Simulation summary

Q: What does r²SCAN give for a neutral zinc vacancy in Pd2ZnIn (space group Fm-3m) (32-atom supercell, elemental reference states)?
A: The formation energy is 1.26 eV.

Q: What does HSE give for a neutral native tungsten interstitial in SrW4O12 (space group Im-3m) (34-atom supercell, elemental reference states) (remark: doubtful: it includes the strain energy of another functional's geometry)?
A: The formation energy is 6.47 eV.

Q: What does HSE give for neutral antisite chromium on the indium sublattice in CrAu6In (space group P4/mmm) (32-atom supercell, elemental reference states) (remark: not the ground state; doubtful: it includes the strain energy of another functional's geometry)?
A: The formation energy is 0.01 eV.

Task: estimate the GGA-PBEsol result for a neutral Ag vacancy in Hf2Pd3Ag (space group P4mm) (24-atom cell, from the pure elements).
Answer: formation energy 1.77 eV

Task: estimate the HSE result for a neutral zinc vacancy (site 3 of 3) in ZrPt6Zn5 (space group C2/m) (36-atom supercell, elemental reference states) (remark: doubtful: it includes the strain energy of another functional's geometry).
Answer: formation energy 1.78 eV

Task: estimate the PET-OMAD-S (machine-learned potential) result for neutral antisite tantalum on the tungsten sublattice in Ta2WSi2 (space group P4/mbm) (30-atom supercell, elemental reference states).
Answer: formation energy -0.70 eV

Q: What does r²SCAN give for a neutral interstitial copper atom in InAl5P6 (space group C222) (24-atom supercell, elemental reference states)?
A: The formation energy is 1.99 eV.

Task: estimate the r²SCAN result for a neutral copper vacancy (site 2 of 7) in AuCu14Al (space group Amm2) (48-atom supercell, elemental reference states).
Answer: formation energy 1.33 eV

Q: What does r²SCAN give for neutral antisite molybdenum on the niobium sublattice in NbMo7 (space group R-3m) (32-atom cell, Mo-rich growth conditions)?
A: The formation energy is -0.04 eV.

Task: estimate the BEEF-vdW result for a neutral Ca vacancy in Ca2Ir3Si (space group R-3m) (24-atom cell, from the pure elements).
Answer: formation energy 2.79 eV

Task: estimate the PET-OMAD-S (machine-learned potential) result for a neutral interstitial helium atom in hcp Ba (36-atom supercell, elemental reference states).
Answer: formation energy 0.82 eV

Task: estimate the r2SCAN+rVV10 result for a neutral nickel vacancy (next to 7 Cu, 1 Ni and 4 Pt) in Pt4Ni3Cu9 (space group Amm2) (32-atom supercell, elemental reference states) (remark: doubtful: it includes the strain energy of another functional's geometry).
Answer: formation energy 1.22 eV